Computed values

- SiH4* → SiH3* + H* on Si-terminated Mo3Si(110) with 8.9 Si/nm² preadsorbed, slab area 1.35 × 10⁻¹⁴ cm² per cell: RPBE//rev-vdW-DF2 (remark: the reactant is unbound in this method, so this means little) activation barrier relative to the adsorbed reactant 0.52 eV
- interstitial hydrogen in amorphous indium–gallium–tin–zinc oxide, In:Ga:Sn:Zn = 2:1:1:2, structure 5, 145 atoms per cell: HSE06 (relaxed in HSE06) (remark: a learned potential made the glass; the activation energy is too high, to judge by measurements on In-Ga-Zn oxides) activation energy for long-range migration out of the deepest trap site, charge +1 1.39 eV
- 4H-silicon carbide, Ta substituting for Si, 4H polytype, charge 0, spin 1/2, on the quasi-cubic site of Si, about C1 symmetry, nucleus: C with 3 Si at 1.87 to 1.88 Å and 1 Ta at 2.12 Å, 2.12 Å from the atom with the most spin: HSE06 hybrid DFT (remark: not fully relaxed) A(¹³C) principal value (smallest in magnitude) -13.3 MHz, intermediate-magnitude principal value of the ¹³C hyperfine tensor -16.5 MHz, largest-magnitude principal component of the carbon-13 HFC tensor -17.8 MHz, core-polarization correction to the ¹³C Fermi-contact hyperfine coupling 1.02 MHz
- amorphous Si2N2O with 1.7 NH2, 3.4 OH and 3.4 NH per nm², reaction NH2* + MeOH → OMe* + NH3 (surface group's replacement), simulation box cross-sectional area: 1.18 nm2: RPBE//r2SCAN+rVV10 (remark: not checked against measurements; its edge-sharing tetrahedra may be unusually reactive; one patch of a glass that a learned potential made) energy of the transition state with respect to the infinitely separated reactants 1.15 eV, reverse Ea, largest rise from a local minimum to a saddle along the reverse path 1.31 eV
- amorphous In-Ga-Zn oxide (In:Ga:Zn = 5:1:6), Zn atom (neighbours O at 1.83, 1.90 and 1.91 Å; nearest metal Ga at 2.82 Å; 2.56 Å from the defect) at an O vacancy (charge +2; the missing O was bonded to 4 Zn; nearest metals Zn at 2.5 Å, Zn at 2.6 Å, Zn at 2.6 Å, Zn at 2.9 Å and Zn at 3.0 Å): r2SCAN meta-GGA (remark: such values missed their lab check; a learned potential made the glass) ⁶⁷Zn quadrupolar coupling constant C_Q 50.9 MHz, EFG tensor asymmetry 0.48
- cubic zinc sulphide, Na–H complex (Na(Zn)–H(i)), most favourable atomic arrangement for each defect charge: r2SCAN meta-GGA (remark: not checked against measurements) relaxation volume in charge state 0 15.4 Å3, rate of change of formation energy with (001) in-plane biaxial tensile strain at charge 0 -61 meV/%, strain sensitivity of the defect formation energy under [110] uniaxial tensile stress, signed minimum over orientations (q = 0) -51 meV/%, strain derivative of the defect formation energy for uniaxial stress along [110] (tensile strain positive), charge state 0, maximum over defect orientations -12 meV/%
- trigonal yttrium oxyfluoride, Nb substituting for Y: DD-RSH-CAM (remark: less sure for a partly filled d or f shell; the carriers may be the host's own; a charge may not be stable; the host's gap may be too wide) charge-state transition level (0/-2) referenced to the VBM 7.35 eV, charge-state transition level (0/-2) under the CBM 1.18 eV, charge-state transition level (-2/-3) referenced to the VBM 7.63 eV, charge-state transition level (-2/-3) under the CBM 0.89 eV, charge-state transition level (-3/-4) referenced to the VBM 8.18 eV, charge-state transition level (-3/-4) under the CBM 0.35 eV
- Nb substituting for one Pd atom at a depth of 3.9 Å in Pd(100): rev-vdW-DF2 height h of Nb above the top atoms of the bare surface -3.86 Å, Nb displacement from the ideal lattice site 0.02 Å, d_min(Nb–Pd) 2.73 Å, AIM atomic charge q_Nb 1.48 e, greatest distance moved by a host atom 0.04 Å